With rev-vdW-DF2, we obtain for Si-terminated ZrSi2(021) with one Zr atom 4.3 Å below the surface replaced by Pt (b > a > c) (remark: this method missed its lab check on pure metals) a Pt_Zr defect formation energy with chemical potentials from solid Pt and solid Zr of 2.95 eV and an energy change on moving the impurity to this site from an equivalent site 4.6 Å below the surface of 0.20 eV.
With rev-vdW-DF2, we obtain for the band of the bend of OH bonded to two Zn (mixed with the bend of OH bonded to Ga and In; the lower in wavenumber of 2 such; one mode per cell) at the reacting site before the step O-H* + O-AlMe2* → (O)2AlMe* + CH4 (earlier: AlMe3 monomer binds at O-H and loses Me as CH4) on a-InGaZnO4 terminated by OH at an areal density of 6.9 nm⁻² (lateral cell size 1.2 nm²) (remark: such values missed their lab check in r2SCAN+rVV10; one small patch, and a learned potential made the glass) a harm. freq. of 808 cm^-1.
With r2SCAN meta-GGA, we obtain for a Sb_Ga center in gallium antimonide (total magnetic moment 0 μB for q = +2 and 1 μB for q = +1) (remark: this method missed its lab check) a (+2/+1) double donor level above the valence band of 0.14 eV and a (+2/+1) double donor level below the conduction band of 0.29 eV.
Calculations on Cr diffusing interstitially in iridium dioxide (P4_2/mnm) with optB86b-vdW on r2SCAN geometries (remark: not checked against measurements) yield a migration energy along [001] of 0.40 eV, an E_m (3D) of 1.92 eV and a dissolution energy of Cr at the rate-limiting saddle point (reference: bulk chromium) of 1.46 eV.
Calculations on an O atom (bonded to 4 In; 3.60 Å from the defect) at interstitial H (charge +1; as a hydroxyl; nearest metals Zn at 2.4 Å, In at 2.6 Å, In at 2.7 Å, In at 3.0 Å and In at 3.1 Å) in amorphous In-Zn oxide (In:Zn = 5:1) with LAK on r2SCAN geometries (remark: such values missed their lab check; a learned potential made the glass) yield a C_Q (e²qQ/h) of ¹⁷O of 1.85 MHz.
Calculations on a Tc_Ti center in antiferrodistortive strontium titanium oxide (total magnetic moment 2 μB for q = +1 and 3 μB for q = 0) with HSE06 hybrid DFT (remark: the carrier changes its orbital on the way; depends on the cell's size; may include a distortion of the host itself; from an extrapolated curve; such barriers missed their lab check, and real ones can be far lower) yield a classical hole capture barrier at charge 0 from the configuration coordinate diagram of 0.13 eV.
Calculations on an additional N atom in a-Ru70Ta30 (in one cell, at the most stable site, with nearby atoms Ru 2.03, Ta 2.06, Ta 2.07, Ta 2.17, Ru 2.24 Å away, without zero-point energy) with PBEsol on rescaled r2SCAN geometries (remark: not checked against measurements; a learned potential made the glass) yield an energy change per atom on dissolving from N2 gas into the most stable site of -1.68 eV.
Calculations on an O atom (bonded to 3 Ga at 1.87 to 1.89 Å) in amorphous In-Ga-Zn-O (In:Ga:Zn = 1:2:1) (no defects, quench #6) with LAK on r2SCAN geometries (remark: such values missed their lab check; a learned potential made the glass) yield a C_Q (e²qQ/h) of ¹⁷O of 5.92 MHz.
With RPBE//r2SCAN+rVV10, we obtain for the reaction O(surface) + 1/2 S2(g) → S(surface) + 1/2 O2(g) on initially bare rutile SnO2(110), after replacing 2.3 O per nm² by S (lateral cell area of 1.29 nm²) (remark: not checked against measurements; sensitive to the slab's thickness) an avg. reaction energy, zero to current coverage of 1.13 eV.
With transition-state theory on r2SCAN+rVV10, we obtain for the reaction OH* → O* + H* (ligand's decomposition on a metal; following H2O → OH* + H) on adsorbate-free W(110) (1.13 nm² slab cell) (remark: not checked against measurements) a log10 of k in 1/s for the activated step at a temperature of 100 °C of 7.7, a log10 of k in 1/s for the activated step at a temperature of 200 °C of 8.9, a log10 of k in 1/s for the activated step at a temperature of 300 °C of 9.6 and a log10 of k in 1/s for the activated step at a temperature of 400 °C of 10.2.
With HSE06//r2SCAN+rVV10, we obtain for the reaction H(surface) + 1/2 I2(g) → I(surface) + 1/2 H2(g) on H-capped 4H-SiC(0001) with 9.2 H per nm² swapped for I (one H on every top Si before exchange) (lateral cell area of 0.98 nm²) (remark: r2SCAN+rVV10 missed its lab check on metals; a rebuilt layer, which a real surface needn't reach; on the hexagonally stacked one of this polytype's two terraces) an avg. reaction energy, zero to current coverage of 0.43 eV.
With ωB97M-V/SMD//B3LYP-D4, we obtain for the aqueous cleavage of the Ge-Ge bond of Ge(OH)-Ge at a corner of a ten-atom cage cut from germanium and capped with H, as on a (111) face (a cluster model of germanium) by water (3 further explicit waters, in pure water, associative path) (remark: this method missed its lab check; the change with temperature is unreliable; ωB97M-V's barriers for Ge and SiGe are far above those from measured etch rates) a free energy of activation ΔG_act (80 °C, max. rise from reactants or any prior minimum) of 149.0 kJ mol⁻¹, a log₁₀(k_TST/s⁻¹) per bond (pure H₂O, 80 °C) of -9.2, a free energy of activation ΔG_act (160 °C, max. rise from reactants or any prior minimum) of 163.0 kJ mol⁻¹ and a log₁₀(k_TST/s⁻¹) per bond (pure H₂O, 160 °C) of -6.7.